Computed values

| Compound | Space group | Theory | Volume [Å³/atom] |
|---|---|---|---|
| TiZnAl | Imma, #74 | r²SCAN | 15.2 |
| TlCuAmSe3 | Cmcm, #63 | r2SCAN+rVV10 | 25.6 |